Simulation summary

Crystal	Case	Method	Remark	Result
bare Ge(100), with buckled dimers (p(2×2))	S atom (bonded to H and C, and to Ge of the surface) of intact adsorbed MeSH, coverage 0.78 per nm²	r²SCAN ΔSCF on r²SCAN+rVV10 geometries	its lab check passed, but had no case like this; less sure, as electrons probably drifted into a level that the hole pulls down	S 2p3/2 binding energy (referenced to the vacuum level of the adsorbate-free surface, calibrated to one measured line) 169.05 eV
clean Cu(100)	S atom (bonded to H and C, and to 2 Cu of the surface) of intact adsorbed EtSH, at a coverage of 0.99/nm²	RPBE ΔSCF on r²SCAN+rVV10 geometries	its lab check passed, but had no case like this	EB(S 2p3/2) (EF = 0, calibrated to one experimental line) 163.98 eV
hydroxylated m-ZrO2(-111) slab with 4.5 bridge-bonded OH per nm² of surface	S atom (bonded to 3 O and C) of intact adsorbed MeSO3H, at a coverage of 0.75/nm²	r²SCAN ΔSCF on r²SCAN+rVV10 geometries	its lab check passed, but had no case like this; at best metastable, as a reacted form is lower; a bond of the surface opens	S 2p3/2 binding energy (referenced to the vacuum level of the adsorbate-free surface, calibrated to one measured line) 173.56 eV
SiO2 on the polar faces of 4H-SiC	added S atom (bonded to 1 H at 1.34 Å and 2 Si at 2.27 to 2.42 Å; 1.3 Å into the amorphous SiO2 from the interface at the Si face (0001) of 4H-SiC) at a Si dangling bond (backed by three C) with added SH (charge 0; 0.8 Å into the amorphous SiO2 from the interface at the Si face (0001) of 4H-SiC) in a stack	r²SCAN ΔSCF on HSE06 geometries	atoms' shifts narrowly missed their lab check; one small model of the interface	S 2p3/2 core-electron binding energy (CEBE) from the 4H-SiC VBM, with one-line calibration to experiment 161.67 eV
HfO2/SiO2/Si0.75Ge0.25(001) (channel strained to Si)	added S atom (bonded to 2 Si at 2.11 Å with an angle of 101°; 0.6 Å into the amorphous SiO2 from the Si0.75Ge0.25/SiO2 interface at the channel's lower face) at a Si dangling bond (backed by two Ge and one Si) with added S (charge -1; 0.2 Å into the Si0.75Ge0.25 from the Si0.75Ge0.25/SiO2 interface at the channel's lower face) in a stack	PBEsol ΔSCF on HSE06 geometries	atoms' shifts narrowly missed their lab check; one small model of the interface; the alloy is an ordered stand-in	S 2p3/2 core-level energy below the Si0.75Ge0.25 valence band maximum, with one-point calibration to experiment 162.02 eV
zinc-blende ZnS(110) with 1 H2S per top Zn (⅓ dissociated into SH and H)	surface S atom (bonded to 3 Zn; accepting an H bond from O; 2.0 Å below the adsorbate-free surface's top heavy atom) beside reacted atomic O (turned into OH (with H from the slab, on S)), at a coverage of 0.82/nm²	PBEsol ΔSCF on r²SCAN+rVV10 geometries	its lab check passed, but had no case like this; the surface is metastable, as it has a lower form; other products may be lower	S 2p3/2 binding energy (referenced to the vacuum level of the adsorbate-free surface, calibrated to one measured line) 166.22 eV; ΔEB(S 2p3/2) relative to the substrate line -0.26 eV
clean (1-102) face of Al2O3 in the alpha phase	S atom (in SH; bonded to H, and to Al of the surface; accepting an H bond from O) of reacted H2S (split into SH (on Al) and H (on O)), at a coverage of 0.82/nm²	r²SCAN ΔSCF on r²SCAN+rVV10 geometries	its lab check passed, but had no case like this; other products may be lower	S 2p3/2 binding energy (referenced to the vacuum level of the adsorbate-free surface, calibrated to one measured line) 167.04 eV
bare monoclinic-phase HfO2 (-111) substrate	S atom (in F3S; bonded to 3 F, and to O of the surface) of reacted SF4 (split into F3S (on Hf and O) and F (on Hf)), at a coverage of 0.76/nm²	HSE06 ΔSCF on r²SCAN+rVV10 geometries	its lab check passed, but had no case like this; other products may be lower; less sure, as electrons probably drifted into a level that the hole pulls down	S 2p3/2 binding energy (referenced to the vacuum level of the adsorbate-free surface, calibrated to one measured line) 175.11 eV